First-principles data

[r2SCAN] Ag2 F4 Pd1 in I4/mmm: formation enthalpy = -1.25 eV atom⁻¹